DFT results

compound	symmetry	method	cohesive energy by AFQMC [eV per atom]	share of the cohesive energy that comes from correlation [%]
Cs3TlF6	I4/mmm	AFQMC on cohesion (with the RPA's size correction)	3.51	35